DFT results

* HfZrNb2O8 in P-4m2, +2% biaxial strain in the (001) plane: MS2 (remark: doubtful: the average over energy may be far from the value at the Fermi level itself, and can even change the other way) electronic DOS in a window of about ±0.4 eV centered on the Fermi energy 0.497 states/eV per atom
* ordered Ta₀.₃₇₅Nb₀.₆₂₅N in Pm, No. 6: GGA-PBE electronic DOS in a window of about ±0.4 eV centered on the Fermi energy 0.196 states/eV per atom